Simulation summary

YAg6Al6 [Immm] | DFT (r2SCAN) | C44: 35.3 GPa | C55: 49.2 GPa | C66: 44.0 GPa
C32H26Mn2N4O10 [P-1] | r²SCAN+rVV10 | C11: 23.9 GPa | C12: 18.1 GPa | C13: 15.0 GPa | C22: 28.0 GPa | C23: 21.7 GPa | C33: 32.1 GPa
AgZn2BO4 [I-42m] | DFT (r2SCAN) | C11: 247 GPa | C12: 159 GPa | C13: 141 GPa | C33: 165 GPa | C44: 59.4 GPa | C66: 67.5 GPa
Ti3NbO8 [C2/m] | r²SCAN+U | C46: -12.2 GPa
Mn7(HPO4)4(PO4)2 [P-1] | r²SCAN+U | C44: 46.2 GPa | C55: 36.1 GPa | C66: 34.3 GPa | C14: -7.2 GPa | C15: -6.4 GPa | C16: 9.5 GPa
ordered Ta0.75Nb0.25S2 [R-3m] | r²SCAN+rVV10 | C11: 170 GPa | C12: 40.2 GPa | C13: 10.0 GPa | C33: 48.8 GPa | C44: 7.4 GPa | C14: 0.4 GPa
NiGa2CrO6 [C2/c] | r²SCAN+U | C46: 14.8 GPa
CoTe6O13 [P-1] | r²SCAN+U | C44: 33.8 GPa | C55: 37.5 GPa | C66: 38.0 GPa | C14: 10.5 GPa | C15: -4.3 GPa | C16: 6.0 GPa
Li3SbO4 [P2/c] | DFT (r2SCAN) | C11: 169 GPa | C12: 54.5 GPa | C13: 35.1 GPa | C22: 181 GPa | C23: 48.9 GPa | C33: 263 GPa
Mg3ZnO4 [Pm-3m] | DFT (r2SCAN) | C11: 298 GPa | C12: 111 GPa | C44: 139 GPa
AuIn8Sn2 [C2/m] | DFT (r2SCAN) | C46: -2.6 GPa
Y2RhIr [P4/mmm] | DFT (r2SCAN) | C11: 184 GPa | C12: 87.1 GPa | C13: 111 GPa | C33: 164 GPa | C44: 47.0 GPa | C66: 20.1 GPa
LiPrW2O8 [P-1] | DFT (r2SCAN) | C24: 10.7 GPa | C25: -5.7 GPa | C26: 1.3 GPa | C34: -0.1 GPa | C35: -6.5 GPa | C36: 17.4 GPa
MnRh5S [P4/mmm] | DFT (r2SCAN) | C11: 318 GPa | C12: 180 GPa | C13: 151 GPa | C33: 355 GPa | C44: 82.7 GPa | C66: 151 GPa
Ba2CaPd9 [R-3m] | DFT (r2SCAN) | C11: 140 GPa | C12: 81.3 GPa | C13: 72.0 GPa | C33: 148 GPa | C44: 31.2 GPa | C14: 6.3 GPa
TaSe2S [Cmcm] | r²SCAN+rVV10 | C44: 9.0 GPa | C55: 49.8 GPa | C66: 12.0 GPa
A-site-ordered perovskite NdCu3Ru4O12 | DFT (r2SCAN) | C11: 401 GPa | C12: 156 GPa | C44: 75.2 GPa
C4H8AsOPS2 [P-1] | r²SCAN+rVV10 | C44: 11.1 GPa | C55: 6.7 GPa | C66: 9.7 GPa | C14: 0.5 GPa | C15: 1.0 GPa | C16: -1.7 GPa
ordered ScHf0.5Ti0.5N2 [P2/m] | DFT (r2SCAN) | C44: 189 GPa | C55: 190 GPa | C66: 188 GPa | C15: -8.3 GPa | C25: 6.7 GPa | C35: 0.8 GPa
kröhnkite-type Na2Fe(SO4)2·2H2O | r²SCAN+U | C11: 78.7 GPa | C12: 26.5 GPa | C13: 39.2 GPa | C22: 70.3 GPa | C23: 27.6 GPa | C33: 87.7 GPa
KWO(P2O7) [P2_1/c] | r²SCAN+U | C44: 17.0 GPa | C55: 20.0 GPa | C66: 37.8 GPa | C15: -2.1 GPa | C25: 0.6 GPa | C35: -10.3 GPa
Ca3ZnCoO6 [C2/c] | r²SCAN+U | C46: -6.9 GPa
CaNiGe2Si [I4mm] | DFT (r2SCAN) | C11: 138 GPa | C12: 67.7 GPa | C13: 69.4 GPa | C33: 154 GPa | C44: 52.2 GPa | C66: 44.0 GPa
Ni3IrSi2 [Pmc21] | DFT (r2SCAN) | C11: 365 GPa | C12: 172 GPa | C13: 203 GPa | C22: 369 GPa | C23: 205 GPa | C33: 272 GPa